DFT results

formula; system; method; remark; ⁷¹Ga quadrupolar coupling constant C_Q [MHz]
gallium zinc oxide (amorphous, 1 Ga per 1 Zn); "Ga atom (bonded to 4 O; to 5 O without the defect; 2.21 Å from the defect) at an O vacancy (charge 0; the missing O was bonded to 1 Ga and 3 Zn; nearest metals Zn at 1.4 Å, Zn at 1.8 Å, Zn at 2.1 Å, Ga at 2.2 Å and Ga at 3.5 Å)"; HSE06 on r2SCAN geometries; "such values missed their lab check; a learned potential made the glass"; 31.3